crystal, case, theory, remark, binding energy Eb of the ruthenium 3d5/2 level with respect to the Fermi energy after calibration to one experimental line [eV], Ru 3d5/2 relative binding energy (substrate line set to zero) [eV]
Ru(0001) with a quarter monolayer of atomic oxygen adsorbed at hcp hollows in a (2×2) arrangement, "surface Ru atom (bonded to O and 9 Ru, and to B of the adsorbate; 1.2 Å below the adsorbate-free surface's top heavy atom) beside reacted BH3 (split into BH2 (on O and Ru) and H (on Ru)), adsorbed at an areal density of 0.99/nm²", RPBE ΔSCF on r2SCAN+rVV10 geometries, "its lab check passed, but had no case like this; other products may be lower", 280.06, 0.06